DFT results

Compound	Space group	Case	Functional	Lattice constant a [angstrom]	c lattice constant [angstrom]	Theoretical density [g/cm3]	Mean distance to the closest neighbouring atom [angstrom]	Shortest Sn–neighbor distance in the first coordination shell [angstrom]	Longest Sn–neighbour distance in the first coordination sphere [angstrom]
SnPb4S3Se2	I4/mmm	-2% uniaxial strain along [110]	HSE06	4.221	30.17	7.426	2.944	2.951	3.017